Simulation summary

BN (space group F-43m), P on B's site, charge +2 / r2SCAN / displacement of P from the lattice site 0.00 Å
polar orthorhombic Hf0.5Zr0.5O2 (space group Pca2_1) with 6.25% of the cations replaced by Ge and 6.25% by Ti, stress-free, one quasi-random Hf14Zr14Ge2Ti2O64 cell / r2SCAN+rVV10 (remark: not checked against measurements) / lattice constant a 5.273 Å / lattice constant b 4.993 Å / lattice constant c 5.040 Å
H at an interstitial site in amorphous In-Ga-Zn oxide (In:Ga:Zn = 1:3:2 at. ratio) / HSE06 (remark: a learned potential made the glass; not checked against measurements; the RPA puts such levels lower in energy) / standard deviation over sites of the transition level (+1/-1, counting only the hydride at -1) 0.11 eV
fluorine–magnesium neutral-atom pair in isolation, lowest electronic state found, head-on collision, by centre-of-mass energy / scalar-relativistic PBE0 (remark: not checked against measurements) / distance of closest approach (at 1 eV) 1.291 Å / distance of closest approach (at 3 eV) 1.243 Å / distance of closest approach (at 10 eV) 1.135 Å / distance of closest approach (at 30 eV) 0.977 Å / distance of closest approach (at 100 eV) 0.715 Å / distance of closest approach (at 300 eV) 0.4913 Å
gas-phase reaction Si(OEt)4 → SiH(OEt)3 + MeCHO / PBE0-D3(BJ) / magnitude of the transition state's imaginary frequency 488 cm-1 / C-H distance in the transition state (breaking bond) 1.575 Å / Si-O distance in the transition state (breaking bond) 2.106 Å / Si-H distance in the transition state (forming bond) 1.582 Å
monoclinic HfO2 (space group P21/c), Bi on Hf's site / DD-RSH-CAM (remark: spin-orbit coupling matters here, and is left out; this method missed its lab check) / transition level above valence band (+1/-1) 2.75 eV / transition level below conduction band (+1/-1) 4.04 eV
bare Si(100), with buckled dimers (p(2×2)), F atom (in C4F6, which has no bond to the surface; bonded to C; F-C 1.35 Å; one of 4 alike) of reacted octafluorocyclobutane (split into C4F6 (with no bond to the surface) and 2 × F (on Si)), coverage 0.85 per nm² / HSE06 ΔSCF on r2SCAN+rVV10 geometries (remark: its lab check passed, but had no case like this; other products may be lower) / core-level F 1s binding energy (from the vacuum level of the adsorbate-free surface, calibrated to one measured line) 693.13 eV
Zr4Al3 (space group P6/mmm), 0.2 at.% excess Zr / r2SCAN + dilute-defect thermodynamics (remark: this method missed its lab check on diffusion in compounds; uses lower magnetic states in which it wasn't relaxed) / effective activation energy at 300 °C of diffusion by the Zr antisite-vacancy pair, formation plus migration (in the basal plane) 2.43 eV / effective activation energy at 300 °C of diffusion by the divacancy, formation plus migration (in the basal plane) 5.62 eV
GaN(0001) slab with its topmost Ga atoms present as 75% Ga–OH and 25% Ga–H2O, band of the wag of OH2 bonded to Ga (mixed with the bend of OH bonded to Ga; the higher in wavenumber of 2 such; 2 modes per cell), 1.0 nm² cell / r2SCAN+rVV10 (remark: the slab has an unscreened polarization field) / harmonic wavenumber of the band's lowest mode 1068 cm-1 / harmonic wavenumber of the band's highest mode 1087 cm-1
C (space group Fd-3m), Ni_C, net spin 1 μB at charge +1 and 2 μB at charge 0 / HISS (remark: the spin is unsure; such values missed their lab check) / relaxation energy (charge +1, from the geometry of charge 0) 0.23 eV / Huang Rhys factor (charge +1, from the geometry of charge 0) 4.9 / effective phonon energy (charge +1, along the +1/0 configuration coordinate) 47 meV / relaxation energy (charge 0, from the geometry of charge +1) 0.24 eV / Huang Rhys factor (charge 0, from the geometry of charge +1) 4.9 / effective phonon energy (charge 0, along the +1/0 configuration coordinate) 48 meV
gas-phase reaction CoCp(CO) + C6H5OH → CoH(OC6H5)Cp(CO), second reactant: a molecular model of a phenolic hydroxyl; surface modeled: an oxidised carbon mask, or a resist / PBE0-D3(BJ)//ωB97X-D3(BJ) (remark: not checked against measurements) / activation enthalpy at 298 K (from separated reactants, triplet path) 119.0 kJ/mol
Σ25 (430)[001] symmetric tilt grain boundary in bcc W / r2SCAN / shortest W-W distance 2.48 Å